DFT results

monoclinic LuInI6 (C2); r2SCAN shifted to the HSE06 gap with spin–orbit coupling; zero-frequency electronic refractive index: 2.22; high-frequency dielectric constant: 4.93; index of refraction n for 589 nm light: 2.44; long-wavelength birefringence: 0.068; birefringence value (Δn) at λ = 589 nm: 0.155; absorption threshold for vertical transitions at α = 1 μm⁻¹: 2.28 eV
monoclinic KSc5S8 (C2/m); r2SCAN shifted to the HSE06 gap; zero-frequency electronic refractive index: 2.44; high-frequency dielectric constant: 5.97; index of refraction n for 589 nm light: 2.63; long-wavelength birefringence: 0.115; birefringence value (Δn) at λ = 589 nm: 0.156; absorption threshold for vertical transitions at α = 1 μm⁻¹: 3.04 eV
rhombohedral NiMoF6 (R-3); r2SCAN+U shifted to the HSE06 gap; zero-frequency electronic refractive index: 1.65; high-frequency dielectric constant: 2.73; index of refraction n for 589 nm light: 1.69; long-wavelength birefringence: 0.021; birefringence value (Δn) at λ = 589 nm: 0.027; absorption threshold for vertical transitions at α = 1 μm⁻¹: 2.47 eV
trigonal Cs2Sc2TeSe3 (P3m1); r2SCAN+rVV10 shifted to the HSE06 gap; zero-frequency electronic refractive index: 2.50; high-frequency dielectric constant: 6.27; index of refraction n for 589 nm light: 2.85; long-wavelength birefringence: 0.144; birefringence value (Δn) at λ = 589 nm: 0.361; absorption threshold for vertical transitions at α = 1 μm⁻¹: 2.32 eV
KTbCu2F8 (I422); r2SCAN shifted to the HSE06 gap; zero-frequency electronic refractive index: 1.48; high-frequency dielectric constant: 2.19; index of refraction n for 589 nm light: 1.49; long-wavelength birefringence: 0.019; birefringence value (Δn) at λ = 589 nm: 0.021; Abbe value: 83
SrMg3SnN4 (Cm); r2SCAN shifted to the HSE06 gap; zero-frequency electronic refractive index: 2.30; high-frequency dielectric constant: 5.30; index of refraction n for 589 nm light: 2.53; long-wavelength birefringence: 0.082; birefringence value (Δn) at λ = 589 nm: 0.061; absorption threshold for vertical transitions at α = 1 μm⁻¹: 2.19 eV
triclinic Ca4GeN4 (P-1); r2SCAN shifted to the HSE06 gap; zero-frequency electronic refractive index: 2.29; high-frequency dielectric constant: 5.26; index of refraction n for 589 nm light: 2.43; long-wavelength birefringence: 0.060; birefringence value (Δn) at λ = 589 nm: 0.075; absorption threshold for vertical transitions at α = 1 μm⁻¹: 2.79 eV
monoclinic RbBeGaBr4 (P21/m); r2SCAN+rVV10 shifted to the HSE06 gap; zero-frequency electronic refractive index: 1.92; high-frequency dielectric constant: 3.70; index of refraction n for 589 nm light: 1.98; long-wavelength birefringence: 0.064; birefringence value (Δn) at λ = 589 nm: 0.077; Abbe value: 22
monoclinic C12H10O4PbS2 (C2/c); r2SCAN+rVV10 shifted to the HSE06 gap; zero-frequency electronic refractive index: 2.06; high-frequency dielectric constant: 4.26; index of refraction n for 589 nm light: 2.28; long-wavelength birefringence: 0.493; birefringence value (Δn) at λ = 589 nm: 0.814; absorption threshold for vertical transitions at α = 1 μm⁻¹: 2.53 eV
triclinic C28H20N2 (P-1); r2SCAN+rVV10 shifted to the HSE06 gap; zero-frequency electronic refractive index: 2.04; high-frequency dielectric constant: 4.16; index of refraction n for 589 nm light: 2.47; long-wavelength birefringence: 0.661; birefringence value (Δn) at λ = 589 nm: 1.498; absorption threshold for vertical transitions at α = 1 μm⁻¹: 2.29 eV
C10H15N5O2 (P-1); r2SCAN+rVV10 shifted to the HSE06 gap; zero-frequency electronic refractive index: 1.69; high-frequency dielectric constant: 2.86; index of refraction n for 589 nm light: 1.73; long-wavelength birefringence: 0.309; birefringence value (Δn) at λ = 589 nm: 0.357; Abbe value: 27
monoclinic K3NaPb2O6 (C2/m); r2SCAN shifted to the HSE06 gap; zero-frequency electronic refractive index: 1.98; high-frequency dielectric constant: 3.93; index of refraction n for 589 nm light: 2.08; long-wavelength birefringence: 0.080; birefringence value (Δn) at λ = 589 nm: 0.095; Abbe value: 11